Relaxed structures from a DFT study of Zn on Hf's site near the interface of amorphous HfO2 on amorphous InGa3Zn2O8

They can include metastable forms and reference structures, such as a clean host or a free molecule. Learned potentials proposed many of the starting structures, and made any amorphous part.

A periodic cell (Ga30Hf39In10O160Zn21, charge -2), relaxed in r2SCAN:
260
Lattice="11 0 0 0 11 0 0 0 25.96" pbc="T T T"
O 6.221 8.435 0.041
Ga 0.837 4.854 0.169
O 0.622 1.349 0.387
Ga 1.794 9.37 0.559
O 4.282 10.993 0.669
O 4.487 5.754 0.755
O 0.474 8.101 0.837
O 10.249 5.842 0.94
O 3.423 8.463 0.936
Zn 4.765 1.896 0.969
In 9.73 2.446 1.086
O 7.69 9.985 1.314
Zn 7.274 0.869 1.7
O 1.809 5.528 1.656
O 7.162 5.865 1.687
Zn 7.059 7.98 1.792
In 9.785 9.821 1.811
O 1.045 10.386 1.944
Ga 1.403 1.306 2.137
O 6.207 2.624 2.134
Zn 5.694 4.583 2.074
Ga 4.506 9.771 2.099
O 3.156 2.047 2.172
Ga 0.492 6.785 2.257
O 9.012 7.798 2.322
O 0.582 3.048 2.38
O 9.345 0.869 2.468
O 8.883 3.73 2.547
Ga 8.872 5.618 2.512
In 3.46 6.782 2.49
Zn 2.616 3.864 2.679
O 5.23 8.08 2.904
O 5.773 0.06 2.991
O 1.692 7.856 3.163
O 4.229 4.909 3.377
O 10.565 5.811 3.548
O 3.338 10.179 3.468
Zn 7.548 2.856 3.621
Zn 4.054 1.021 3.696
Ga 1.504 9.665 3.74
Ga 0.154 4.085 3.884
O 10.331 9.649 3.964
O 1.183 0.771 4.07
O 8.128 6.08 4.248
In 10.097 0.804 4.508
O 1.888 4.303 4.54
In 9.091 7.947 4.48
Ga 6.753 10.639 4.47
O 7.131 8.878 4.684
Ga 5.481 7.862 4.776
O 8.024 0.978 4.921
O 3.476 6.914 4.89
O 10.243 2.977 5.032
O 6.582 3.577 5.066
Ga 3.455 5.064 5.163
O 3.69 1.955 5.275
Ga 7.23 5.192 5.541
O 1.687 9.352 5.607
O 5.895 6.41 5.79
O 5.893 0.208 5.992
In 1.937 1.169 6.045
Zn 5.07 2.902 6.165
Ga 2.813 8.044 6.175
O 9.91 7.837 6.373
O 4.624 8.67 6.38
O 10.844 0.307 6.546
Zn 0.074 9.31 6.704
Ga 7.478 1.082 6.769
Ga 10.498 3.402 6.805
O 4.043 4.514 6.824
O 8.069 5.161 7.195
Ga 4.8 10.342 7.163
O 1.089 2.606 7.315
O 10.642 5.142 7.287
O 3.094 10.994 7.439
O 6.342 2.318 7.539
O 9.136 2.303 7.544
Ga 9.188 6.637 7.58
Zn 5.79 7.131 7.561
O 2.116 7.459 7.767
O 8.359 10.747 7.758
O 7.576 7.715 7.999
Ga 9.959 0.628 8.207
Zn 0.989 5.917 8.307
In 7.757 3.608 8.629
Ga 4.227 4.685 8.742
O 0.442 9.81 8.666
O 5.851 10.379 8.651
Ga 7.503 9.358 8.828
Ga 2.243 10.33 8.947
Zn 1.781 2.679 9.033
O 4.598 6.652 8.982
Zn 5.47 1.612 9.161
O 3.779 2.901 9.156
O 10.282 6.912 9.179
O 6.057 4.643 9.344
Ga 2.927 7.391 9.541
O 2.403 5.468 9.638
O 3.504 9.193 9.651
O 1.948 0.789 9.973
O 9.952 1.003 10.036
O 7.232 2.017 10.031
Ga 10.752 8.691 10.026
O 8.975 9.346 10.093
O 8.975 4.117 10.351
O 6.434 8.698 10.436
Ga 9.601 5.839 10.616
In 6.237 6.387 10.588
O 1.378 7.84 10.638
O 4.845 0.745 10.723
Ga 4.977 9.907 10.656
O 1.172 3.149 10.783
Ga 8.341 0.889 10.991
O 8.215 6.877 11.039
Zn 0.52 0.442 11.182
In 3.313 2.002 11.226
Ga 1.875 4.812 11.447
Zn 7.213 3.39 11.489
Ga 7.952 8.767 11.628
O 10.981 5.322 11.696
O 3.556 3.997 11.793
O 0.076 9.592 11.853
In 10.267 3.157 12.023
O 4.681 6.818 11.968
O 6.441 4.841 12.229
O 7.753 10.636 12.181
O 4.756 9.605 12.444
O 8.277 2.098 12.485
Ga 1.141 8.027 12.524
Ga 4.707 5.089 12.664
O 10.899 1.283 12.821
O 2.726 0.885 12.882
O 2.059 6.267 12.866
Zn 5.655 8.095 13.214
O 7.57 8.133 13.294
O 1.195 3.671 13.378
O 10.594 7.416 13.437
Zn 10.266 10.38 13.438
Zn 3.482 10.214 13.628
O 9.622 4.222 13.791
Hf 0.206 5.5 13.89
O 2.18 8.607 14.024
Hf 7.361 0.889 14.088
Hf 1.523 1.882 14.116
O 4.36 5.215 14.447
Zn 8.882 7.439 14.505
O 5.725 2.142 14.621
Hf 3.217 6.847 14.71
O 8.854 10.693 14.723
O 4.893 7.999 14.993
O 0.477 10.721 15.008
O 8.452 2.138 15.343
Zn 5.62 4 15.293
O 6.085 10.678 15.276
O 1.632 5.662 15.373
O 2.979 2.469 15.469
O 3.278 10.657 15.511
O 10.014 5.958 15.624
O 7.221 5.121 15.696
O 0.42 2.09 15.806
Hf 8.932 4.151 15.771
Hf 4.604 1.103 16.023
Hf 9.899 0.826 16.096
O 7.94 7.983 16.099
Hf 1.588 9.446 16.108
Hf 6.138 8.895 16.421
O 2.715 7.661 16.593
O -0.001 8.105 16.704
O 10.918 4.096 17.025
Hf 1.8 2.99 17.131
Hf 0.639 6.184 17.068
O 5.347 4.025 17.226
O 10.082 10.363 17.49
O 5.89 1.211 17.593
O 5.481 7.192 17.565
Hf 9.107 8.477 17.713
O 8.407 4.239 17.761
Hf 6.754 5.55 17.799
O 9.481 1.794 17.886
O 3.454 1.88 17.871
O 7.472 9.702 17.91
O 2.121 10.091 17.868
O 2.144 4.829 18.007
O 4.927 9.685 17.973
Hf 3.687 8.049 18.422
O 1.019 1.8 18.583
O 8.229 6.832 18.653
Hf 5.221 2.823 18.823
Hf 10.036 3.62 18.863
O 10.74 5.75 18.91
O 1.654 7.499 18.994
Hf 10.029 0.384 19.246
Hf 6.362 10.931 19.194
Hf 2.632 0.498 19.278
O 10.122 8.437 19.534
O 6.156 4.681 19.581
O 3.845 6.41 19.657
O 6.881 2.055 19.793
Hf 1.765 5.604 19.91
O 4.573 0.922 19.991
O 3.221 9.395 20.091
O 8.319 10.794 20.119
O 0.749 10.769 20.161
O 0.721 3.895 20.335
O 8.892 4.518 20.308
O 9.849 2.055 20.435
O 4.109 3.451 20.445
Hf 9.431 6.516 20.415
Hf 0.96 8.759 20.488
O 6.095 9.754 20.927
O 2.328 1.565 21.138
Hf 7.516 3.324 21.209
Hf 4.721 5.32 21.199
O 0.378 6.794 21.268
O 8.018 7.7 21.316
Hf 0.531 2.275 21.495
O 2.636 5.616 21.75
Hf 8.051 9.646 21.8
Hf 4.334 9.054 21.855
O 10.213 9.483 21.927
Hf 4.162 2.005 21.99
O 5.253 7.196 22.016
O 6.598 4.928 22.072
O 2.244 8.457 22.164
O 6.173 2.159 22.487
O 9.107 5.772 22.521
O 4.205 10.965 22.531
O 8.645 2.83 22.868
O 4.193 3.975 22.914
Hf 7.208 6.71 22.961
O 0.46 3.46 23.109
Hf 1.597 6.776 23.066
O 0.397 0.932 23.235
O 7.116 8.75 23.482
O 8.624 10.782 23.49
Hf 10.614 10.157 23.723
Hf 9.651 4.342 23.798
O 3.145 1.715 24.025
O 0.293 8.216 23.967
O 4.238 8.926 24.025
Hf 7.086 2.226 24.362
O 3.058 6.368 24.422
O 0.27 5.797 24.501
O 5.75 5.986 24.483
Hf 3.91 10.865 24.561
O 6.054 0.338 24.691
Hf 1.248 2.172 24.656
Hf 4.112 4.495 24.787
O 8.383 6.73 24.782
O 8.012 3.974 24.994
O 1.914 10.308 24.966
Hf 7.464 9.965 25.144
O 5.412 3.026 25.394
Hf 10.155 7.366 25.39
Hf 4.593 7.466 25.369
O 10.643 3.499 25.503
O 2.301 3.825 25.47
O 9.575 9.443 25.5
Zn 7.191 5.502 25.788
O 8.189 1.334 25.878

A periodic cell (Ga30Hf39In10O160Zn21, charge -2), relaxed in r2SCAN:
260
Lattice="11 0 0 0 11 0 0 0 25.96" pbc="T T T"
O 6.18 8.458 0.054
Ga 0.817 4.835 0.187
O 0.606 1.341 0.382
Ga 1.779 9.356 0.549
O 4.243 10.986 0.666
O 4.475 5.747 0.772
O 0.44 8.108 0.86
O 3.398 8.449 0.937
Zn 4.758 1.883 0.963
O 10.242 5.826 0.959
In 9.718 2.43 1.079
O 7.697 9.968 1.321
Zn 7.27 0.857 1.676
O 1.803 5.519 1.666
O 7.161 5.85 1.697
Zn 7.068 7.966 1.767
In 9.794 9.802 1.799
O 1.066 10.382 1.939
Ga 1.411 1.302 2.118
O 6.212 2.608 2.13
Zn 5.699 4.561 2.071
Ga 4.499 9.753 2.074
O 3.164 2.034 2.171
Ga 0.497 6.782 2.266
O 9.013 7.782 2.313
O 9.369 0.847 2.448
O 0.604 3.052 2.372
Ga 8.883 5.599 2.502
In 3.46 6.751 2.493
O 8.892 3.711 2.554
Zn 2.633 3.845 2.697
O 5.775 0.045 2.946
O 5.237 8.065 2.865
O 1.704 7.846 3.167
O 4.25 4.867 3.384
O 3.369 10.153 3.482
Zn 7.551 2.827 3.611
O 10.581 5.806 3.562
Zn 4.07 1.004 3.689
Ga 1.527 9.662 3.725
Ga 0.188 4.085 3.881
O 10.347 9.627 3.955
O 1.216 0.756 4.053
O 8.153 6.068 4.236
Ga 6.782 10.625 4.402
In 10.129 0.788 4.477
In 9.109 7.931 4.47
O 1.914 4.293 4.572
Ga 5.504 7.849 4.71
O 7.147 8.868 4.669
O 8.051 0.963 4.869
O 3.503 6.87 4.856
O 10.315 2.942 5.021
O 6.612 3.545 5.079
O 3.7 1.983 5.247
Ga 3.506 5.02 5.185
Ga 7.251 5.171 5.51
O 1.698 9.316 5.59
O 5.912 6.393 5.72
O 5.895 0.226 5.896
In 1.963 1.178 6.03
Ga 2.825 8.007 6.114
Zn 5.09 2.867 6.184
O 4.646 8.649 6.33
O 9.828 7.868 6.415
O 10.905 0.286 6.495
Ga 7.495 1.048 6.712
Zn 0.1 9.278 6.695
Ga 10.565 3.371 6.789
O 4.116 4.5 6.867
Ga 4.838 10.338 7.084
O 10.689 5.122 7.223
O 8.083 5.153 7.166
O 3.152 0.005 7.396
O 1.123 2.559 7.384
Zn 5.719 7.17 7.437
O 6.372 2.268 7.53
O 9.172 2.287 7.474
Ga 9.246 6.575 7.594
O 2.19 7.347 7.696
O 8.429 10.724 7.665
Ga 10.023 0.64 8.118
O 7.495 7.573 8.168
Zn 1.066 5.812 8.278
In 7.785 3.573 8.537
O 5.946 10.383 8.518
O 0.615 9.741 8.596
Ga 4.296 4.604 8.832
Ga 7.567 9.362 8.759
Ga 2.363 10.317 8.925
O 4.678 6.611 8.96
Zn 1.872 2.574 9.096
O 10.397 6.838 9.145
Zn 5.631 1.415 9.188
O 3.904 2.791 9.171
Ga 2.972 7.359 9.447
O 6.148 4.561 9.537
O 3.64 9.141 9.55
O 2.508 5.399 9.601
O 10.19 1.001 9.912
O 9.1 9.204 9.87
O 2.13 0.718 10.044
O 7.384 1.96 9.958
Ga 10.893 8.664 9.961
O 8.976 4.199 10.22
In 6.472 6.573 10.23
O 6.554 8.798 10.458
Ga 9.746 5.822 10.616
O 1.508 7.786 10.599
O 5.025 0.618 10.82
Ga 4.974 9.794 10.778
Ga 8.598 0.961 10.884
O 1.37 3.11 10.866
O 8.354 6.838 11.11
Zn 0.649 0.354 11.196
In 3.52 1.997 11.253
Zn 7.433 3.555 11.301
Ga 2.058 4.82 11.473
Ga 8.179 8.754 11.544
O 3.755 4.036 11.732
O 0.112 5.245 11.683
O 0.128 9.537 11.74
O 8.365 10.578 12.005
O 5.529 6.381 12.054
In 10.55 3.132 12.183
O 8.64 2.2 12.328
O 4.565 9.178 12.436
Ga 1.204 8.103 12.508
Ga 5.078 4.774 12.766
O 2.175 6.314 12.838
O 0.151 1.174 12.887
O 6.402 3.497 12.864
O 3.09 0.991 12.989
Zn 5.88 7.925 13.252
O 7.754 8.3 13.265
Zn 9.863 10.562 13.327
O 10.677 7.399 13.365
O 1.277 3.636 13.495
O 9.658 4.363 13.823
Zn 3.761 10.22 13.799
Hf 0.287 5.529 13.901
Hf 7.327 1.867 14.032
O 2.163 8.642 14.089
Hf 1.714 1.775 14.206
O 4.305 5.189 14.367
Zn 9.049 7.672 14.522
O 8.338 0.253 14.635
Hf 3.213 6.868 14.693
O 5.561 2.079 14.989
O 4.968 7.806 14.968
O 10.846 10.364 15.032
O 5.33 10.406 15.306
O 2.662 0.033 15.37
O 8.469 2.584 15.415
O 1.665 5.692 15.414
O 2.991 2.682 15.613
Zn 4.726 3.811 15.553
O 10.104 6.151 15.625
O 0.46 1.833 15.847
Hf 8.886 4.524 15.838
O 7.177 5.452 15.859
O 7.958 8.225 16.034
Hf 1.367 9.482 16.045
Hf 9.678 0.875 16.058
Hf 4.427 0.931 16.222
Hf 6.029 8.864 16.448
O 2.629 7.736 16.588
O 10.925 8.157 16.85
O 10.86 4.108 16.979
Hf 0.667 6.268 17.113
Hf 1.656 2.971 17.204
O 5.22 4.097 17.346
O 9.808 10.435 17.502
O 5.371 7.258 17.623
O 5.811 1.208 17.663
O 8.334 4.303 17.8
Hf 6.648 5.583 17.829
Hf 8.994 8.515 17.758
O 1.957 10.138 17.839
O 9.384 1.857 17.873
O 4.72 9.778 17.934
O 3.317 1.846 17.96
O 7.275 9.644 18
O 2.083 4.807 18.055
Hf 3.571 8.097 18.429
O 0.86 1.82 18.694
O 8.133 6.862 18.668
Hf 5.135 2.816 18.9
Hf 9.949 3.655 18.858
O 10.677 5.758 18.893
O 1.579 7.486 19.001
Hf 9.964 0.459 19.229
Hf 2.531 0.452 19.327
Hf 6.29 10.941 19.262
O 10.053 8.431 19.569
O 6.104 4.619 19.675
O 3.785 6.441 19.699
O 6.807 2.036 19.832
Hf 1.715 5.599 19.948
O 4.494 0.923 20.045
O 3.114 9.42 20.102
O 8.272 10.797 20.135
O 0.641 10.772 20.201
O 8.827 4.55 20.324
O 0.636 3.921 20.369
Hf 9.378 6.528 20.422
O 9.718 2.104 20.453
O 3.996 3.458 20.476
Hf 0.866 8.759 20.514
O 6.032 9.74 20.959
O 2.249 1.554 21.172
Hf 7.465 3.333 21.211
Hf 4.679 5.32 21.227
O 0.328 6.786 21.283
O 7.957 7.692 21.33
Hf 0.448 2.276 21.48
O 2.585 5.602 21.783
Hf 8.015 9.639 21.809
Hf 4.266 9.035 21.872
Hf 4.093 1.998 22.008
O 10.17 9.437 21.96
O 6.558 4.93 22.125
O 5.204 7.192 22.052
O 2.193 8.445 22.174
O 6.112 2.163 22.501
O 4.145 10.951 22.539
O 9.074 5.782 22.55
O 8.591 2.835 22.886
O 4.154 3.978 22.936
Hf 7.175 6.707 22.984
O 0.41 3.451 23.108
Hf 1.556 6.764 23.088
O 0.342 0.928 23.239
O 7.09 8.751 23.502
O 8.595 10.78 23.491
Hf 10.585 10.147 23.739
Hf 9.614 4.335 23.808
O 3.111 1.71 24.034
O 0.271 8.207 23.997
O 4.2 8.919 24.029
Hf 7.052 2.226 24.357
O 3.023 6.368 24.447
O 0.238 5.785 24.522
O 5.722 5.984 24.508
Hf 1.211 2.168 24.643
Hf 3.876 10.86 24.563
O 6.021 0.337 24.697
Hf 4.08 4.494 24.804
O 8.349 6.735 24.815
O 7.992 3.959 25.025
O 1.88 10.296 24.957
Hf 7.443 9.972 25.148
O 5.385 3.027 25.405
Hf 10.128 7.354 25.408
Hf 4.568 7.464 25.373
O 10.619 3.491 25.506
O 2.273 3.813 25.476
O 9.555 9.44 25.502
Zn 7.161 5.486 25.798
O 8.168 1.314 25.868

A periodic cell (Ga30Hf39In10O160Zn21), relaxed in r2SCAN:
260
Lattice="11 0 0 0 11 0 0 0 25.96" pbc="T T T"
O 6.281 8.366 0.008
Ga 0.861 4.842 0.182
O 0.63 1.334 0.385
Ga 1.809 9.355 0.551
O 4.513 5.735 0.73
O 4.281 10.982 0.666
O 0.512 8.065 0.827
O 3.445 8.448 0.91
Zn 4.76 1.885 0.977
O 10.265 5.832 0.952
In 9.739 2.428 1.097
O 7.68 9.955 1.318
Zn 7.272 0.844 1.711
O 1.827 5.501 1.674
O 7.179 5.854 1.7
Zn 7.071 7.959 1.787
In 9.781 9.802 1.822
O 1.045 10.363 1.944
Ga 1.406 1.288 2.132
O 6.205 2.615 2.143
Zn 5.7 4.57 2.058
Ga 4.5 9.765 2.095
O 3.158 2.025 2.185
Ga 0.506 6.768 2.266
O 9.019 7.781 2.337
O 0.589 3.026 2.397
O 9.338 0.844 2.473
Ga 8.892 5.596 2.521
In 3.47 6.76 2.454
O 8.887 3.71 2.557
Zn 2.631 3.841 2.703
O 5.231 8.07 2.868
O 5.774 0.051 2.997
O 1.712 7.842 3.16
O 4.244 4.899 3.38
O 3.347 10.158 3.485
Zn 7.534 2.86 3.622
O 10.586 5.793 3.56
Zn 4.059 1.007 3.704
Ga 1.507 9.65 3.736
Ga 0.172 4.069 3.897
O 10.316 9.627 3.985
O 1.178 0.748 4.072
O 8.164 6.039 4.279
In 10.089 0.788 4.502
In 9.064 7.935 4.491
Ga 6.747 10.635 4.482
O 1.906 4.275 4.573
Ga 5.448 7.859 4.725
O 7.101 8.868 4.704
O 8.024 0.961 4.94
O 3.485 6.901 4.886
O 10.252 2.959 5.043
O 6.617 3.531 5.128
Ga 3.478 5.049 5.174
O 3.694 1.958 5.277
Ga 7.224 5.175 5.554
O 1.639 9.317 5.604
O 5.894 6.41 5.734
O 5.883 0.226 6.001
In 1.913 1.218 6.022
Ga 2.774 8.021 6.145
Zn 5.063 2.891 6.189
O 9.763 7.877 6.449
O 4.592 8.677 6.371
O 10.818 0.311 6.554
Zn 0.024 9.305 6.683
Ga 7.466 1.109 6.77
Ga 10.462 3.386 6.813
O 4.075 4.516 6.859
Ga 4.756 10.366 7.139
O 1.067 2.623 7.331
O 10.555 5.128 7.321
O 7.962 5.18 7.269
O 3.05 0.011 7.409
Zn 5.688 7.207 7.438
O 6.314 2.312 7.597
O 9.092 2.303 7.566
Ga 9.136 6.611 7.63
O 2.058 7.414 7.725
O 8.317 10.748 7.785
Ga 9.938 0.616 8.206
O 7.44 7.639 8.216
Zn 0.951 5.865 8.301
In 7.717 3.606 8.677
O 0.408 9.806 8.662
O 5.787 10.406 8.656
Ga 4.218 4.661 8.799
O 4.576 6.651 8.915
Ga 7.474 9.399 8.855
Ga 2.208 10.326 8.907
Zn 1.797 2.634 9.031
Zn 5.471 1.562 9.206
O 3.803 2.85 9.17
O 10.226 6.898 9.22
Ga 2.874 7.381 9.463
O 6.033 4.609 9.584
O 2.406 5.449 9.61
O 3.483 9.171 9.571
O 1.973 0.762 9.984
O 9.934 1.008 10.03
Ga 10.743 8.681 10.027
O 7.187 2.041 10.098
O 8.966 9.331 10.12
In 6.326 6.605 10.253
O 8.88 4.155 10.438
O 6.446 8.797 10.478
O 1.371 7.834 10.615
Ga 4.91 9.891 10.626
Ga 9.58 5.864 10.689
O 4.854 0.718 10.8
O 1.212 3.133 10.783
Ga 8.338 0.915 11.012
Zn 0.51 0.426 11.147
O 8.176 6.861 11.193
In 3.314 2.014 11.255
Ga 1.905 4.809 11.448
Zn 7.221 3.462 11.556
O 3.611 4.039 11.72
O 0.008 5.303 11.675
Ga 7.976 8.812 11.681
O 5.086 6.658 11.931
O 0.084 9.592 11.856
In 10.302 3.144 12.025
O 7.708 10.671 12.198
O 4.575 9.396 12.368
O 8.374 2.099 12.486
Ga 1.157 8.038 12.514
Ga 4.786 5.024 12.686
O 10.97 1.274 12.802
O 2.119 6.304 12.836
O 2.812 0.904 12.937
O 6.364 4.198 13.003
Zn 5.698 8.043 13.194
O 1.267 3.69 13.344
O 10.591 7.399 13.39
O 7.601 8.239 13.374
Zn 10.336 10.404 13.461
Zn 3.492 10.2 13.642
O 9.689 4.215 13.789
Hf 0.245 5.508 13.872
O 2.147 8.618 14.047
Hf 7.4 0.893 14.09
Hf 1.54 1.896 14.118
O 4.343 5.244 14.461
Zn 8.917 7.435 14.545
O 5.729 2.075 14.668
Hf 3.22 6.85 14.729
O 8.905 10.708 14.726
O 4.907 8.022 14.953
O 0.533 10.793 15.03
Zn 5.829 3.997 15.053
O 6.117 10.669 15.242
O 8.467 2.155 15.344
O 1.638 5.661 15.371
O 2.973 2.434 15.497
O 3.331 10.611 15.52
O 7.307 5.181 15.618
O 10.044 5.983 15.598
O 0.389 2.178 15.771
Hf 9.011 4.147 15.766
Hf 9.923 0.86 16.111
Hf 4.592 1.106 16.058
O 7.922 7.935 16.135
Hf 1.59 9.461 16.119
Hf 6.144 8.928 16.408
O 2.697 7.668 16.599
O 10.991 8.136 16.683
O 10.928 4.135 17.031
Hf 1.801 3.018 17.137
O 5.475 4.026 17.059
Hf 0.661 6.224 17.067
O 5.444 7.243 17.531
O 10.115 10.397 17.506
O 5.928 1.233 17.587
O 8.415 4.28 17.715
Hf 6.807 5.661 17.674
Hf 9.12 8.515 17.725
O 9.487 1.828 17.896
O 3.49 1.936 17.889
O 7.488 9.739 17.89
O 2.168 10.1 17.871
O 2.156 4.856 18.009
O 4.945 9.738 17.956
Hf 3.665 8.111 18.421
O 1.031 1.8 18.555
O 8.236 6.862 18.639
Hf 5.282 2.873 18.766
Hf 10.018 3.653 18.859
O 10.734 5.78 18.892
O 1.634 7.535 18.987
Hf 6.38 10.954 19.207
Hf 10.044 0.42 19.26
Hf 2.657 0.525 19.293
O 6.016 4.83 19.376
O 10.116 8.461 19.538
O 3.815 6.477 19.66
O 6.904 2.111 19.788
Hf 1.749 5.634 19.907
O 4.609 0.933 19.985
O 3.232 9.431 20.097
O 8.332 10.82 20.13
O 8.812 4.537 20.235
O 0.765 10.8 20.165
O 0.695 3.918 20.316
O 4.188 3.446 20.415
Hf 9.434 6.51 20.405
O 9.822 2.098 20.47
Hf 0.953 8.784 20.51
O 6.121 9.751 20.929
O 2.346 1.623 21.125
Hf 4.731 5.327 21.144
Hf 7.638 3.225 21.285
O 0.383 6.801 21.263
O 8.037 7.689 21.306
Hf 0.539 2.311 21.518
O 2.647 5.598 21.728
Hf 8.078 9.63 21.803
O 6.63 4.889 21.93
Hf 4.353 9.049 21.854
O 10.246 9.486 21.926
Hf 4.204 2.009 21.97
O 5.282 7.179 22.006
O 2.265 8.441 22.154
O 9.117 5.695 22.449
O 6.224 2.135 22.5
O 4.212 10.964 22.517
O 4.231 3.969 22.883
Hf 7.222 6.664 22.922
O 8.704 2.793 22.955
O 0.466 3.48 23.126
Hf 1.613 6.762 23.062
O 0.412 0.934 23.227
O 7.183 8.693 23.487
O 8.643 10.759 23.494
Hf 10.638 10.155 23.733
Hf 9.642 4.384 23.872
O 3.158 1.716 24.019
O 0.305 8.204 23.959
O 4.27 8.923 24.013
Hf 7.1 2.192 24.402
O 5.782 5.952 24.448
O 3.089 6.353 24.397
O 0.301 5.79 24.512
Hf 3.916 10.864 24.552
O 6.062 0.303 24.692
Hf 1.259 2.173 24.657
O 8.473 6.57 24.714
Hf 4.13 4.469 24.764
O 8.005 3.936 25.044
O 1.919 10.293 24.955
Hf 7.478 9.937 25.144
Hf 4.62 7.447 25.341
O 5.411 2.997 25.397
Hf 10.179 7.355 25.392
O 10.659 3.494 25.527
O 2.32 3.819 25.467
O 9.583 9.41 25.509
Zn 7.189 5.493 25.797
O 8.199 1.291 25.901
